DFT results

Crystal; Case; Method; Remark; Result
hydroxylated α-cristobalite SiO2(101) (4.9 OH/nm², single silanols); "etch step (*O)3Ti(OH) + HF(g) + H2O(g) → (*O)3TiF + H2O(g) + H2O(g) (HF replacing OH, with H2O as the proton's relay; Ti in place of the reacting Si atom), cell area 1.63 nm²"; HSE06-D3(BJ)//r2SCAN+rVV10 with a ωB97M-V cluster correction; "r2SCAN+rVV10 missed its lab check on barriers; a barrierless path may exist; a higher saddle may lie on the way; the saddle covers only a later part of the step"; "kinetic barrier from the starting point of the reaction pathway 0.11 eV; energy of the transition state with respect to the infinitely separated reactants -1.54 eV; largest forward energy span between any two states of the reaction profile, including desorption 1.30 eV"
amorphous Si3N4 with 4.3 NH2 and 4.3 NH per nm²; "reaction N-H* + Hf(OiPr)4 → N-Hf(OiPr)3* + iPrOH (Hf(OiPr)4 = tetraisopropoxohafnium) at a full inhibitor layer of acetic acid (bound by AcOH + NH2* → C2H3O2* + NH3; 4.3 per nm²), 1.16 nm² cell"; rev-vdW-DF2//r2SCAN+rVV10; "not checked against measurements; crowded by its periodic images; its edge-sharing tetrahedra may be unusually reactive; one patch of a glass that a learned potential made; the slab has a lower form"; activation barrier from the adsorbed state 1.73 eV
Cl-passivated Si(001)-(2×1) with rebonded SB step edges; "reaction H2(g) + Cl* → H* + HCl(g) (exchange with a surface group; the two bonds swap partners) at a surface Si atom that is rebonded to a step, 4.73 nm² supercell"; ωB97M-V//r2SCAN+rVV10; not checked against measurements; "activation energy from the adsorbed state 2.11 eV; ETS − E(separated reactants) 1.97 eV; backward barrier from the adsorbed products 1.25 eV"
bare amorphous InGaZnO4; reaction Ta(NMe2)5 → Ta(NMe2)4* + NMe2* (dissociative adsorption), 1.16 nm² supercell; r2SCAN+rVV10; "this method missed its lab check on barriers; one patch of a glass that a learned potential made; other bonds change too"; "activation energy from the adsorbed state 0.59 eV; ETS − E(separated reactants) -2.35 eV; reverse activation barrier Ea(rev) 1.45 eV; overall kinetic barrier (largest cumulative energy climb between any state and a later one) 0.59 eV"
bare WC(0001), ending in W; "reaction Ru(EtCp)2 → C14H17Ru* + H* (by C-H scission; Ru(EtCp)2 = bis(ethylcyclopentadienyl)ruthenium) at a full inhibitor layer of aniline (bound by aniline → C6H6N* + ½ H2; 3.4 per nm²), less one molecule per cell,, surface cell area 0.88 nm²"; rev-vdW-DF2//r2SCAN+rVV10; "not checked against measurements; crowded by its periodic images"; activation barrier from the adsorbed state 0.66 eV
amorphous HfO2 with 6.7 OH/nm²; reaction O-H* + SiMe3(NMe2) → O-SiMe3* + HNMe2 (first ligand exchange), 1.19 nm² supercell; HSE06-D3(BJ)//r2SCAN+rVV10; "r2SCAN+rVV10 missed its lab check on barriers; one patch of a glass that a learned potential made; the saddle covers only part of the step"; "activation energy from the adsorbed state 1.08 eV; ETS − E(separated reactants) -0.16 eV; backward barrier from the adsorbed products 1.42 eV; maximum uphill energy along the full pathway through desorption, from any state to any later one 1.08 eV"
hydrogenated amorphous silicon, with 10% H (modelled as H12Si108); reaction Si-Si + NH3 → Si-NH2 + H-Si of one molecule with one Si-Si bond, at one 2.33 Å bond picked as typical, with the attacked Si bonded to 4 Si, and the leaving Si to 4 Si at angles of 98°, 99° and 102° to the bond; r2SCAN on r2SCAN+rVV10 geometries; "barely checked against measurements; a learned potential made the glass; other bonds change too; probably about 0.2 eV too low, to judge by coupled cluster on molecules"; transition-state energy above the molecule's lowest state beside the bond 4.91 eV
Si(001) 2×1 surface with the first layer replaced by Ge, without co-adsorbates; "reaction SiHCl* → SiCl* + H* (decomposition of an adsorbed fragment; the group's H moves to a surface Ge atom that is bonded to its site) bridging neighbouring atoms of two dimers in one row (Ge and Ge), 2.36 nm² supercell"; r2SCAN+rVV10; "this method missed its lab check on barriers; a state with two lone dangling bonds may have a lower, spin-polarized form"; "reaction barrier referenced to the starting point of the path 0.99 eV; reverse activation barrier Ea(rev) 0.84 eV"
(0001) facet of hexagonal La2O3 bearing 10.0 hydroxyl (OH) groups per square nanometer; reaction O-H* + SiMe3(NMe2) → O-SiMe3* + HNMe2 (SiMe3(NMe2) = (dimethylamino)trimethylsilane), surface cell area 1.20 nm²; r2SCAN+rVV10; "this method missed its lab check on barriers; the slab has a lower form; the surface has many forms, and lower ones may exist"; "activation barrier from the adsorbed state 1.01 eV; energy of the transition state with respect to the separated reactants 0.22 eV"
hydrogenated amorphous carbon (a-C:H, 36 at.% H, C96H54 cell); reaction C=C + HF → C(F)-CH of one molecule with one C=C bond, for the bond with the lowest-energy transition state found; rev-vdW-DF2 on r2SCAN+rVV10 geometries; "barely checked against measurements; the glass is a bond-switching model; probably about 0.2 eV too low, to judge by coupled cluster on molecules"; transition-state energy above the molecule's lowest state beside the bond 0.87 eV
amorphous Al2O3 with 7.2 OH/nm²; reaction O-H* + Si3H8 → O-SiH(SiH3)2* + H2, surface cell area 1.11 nm²; rev-vdW-DF2//r2SCAN+rVV10; "r2SCAN+rVV10 missed its lab check on barriers; a higher saddle may lie on the way; includes a surface proton's move; one patch of a glass that a learned potential made; other bonds change too; the slab has a lower form"; activation barrier from the adsorbed state 0.97 eV
Si36N22C28H54 model of a-SiCN:H at 39 at% H; reaction Si-CH3 + NH3 → Si-NH2 + CH4 of one molecule with one Si-CH3 bond, average of 3 typical bonds; rev-vdW-DF2 on r2SCAN+rVV10 geometries; "barely checked against measurements; the glass is a bond-switching model; probably about 0.2 eV too low, to judge by coupled cluster on molecules; at some sites it includes the molecule's move from another atom, where it may react more easily"; transition-state energy above the molecule's lowest state beside the bond 1.21 eV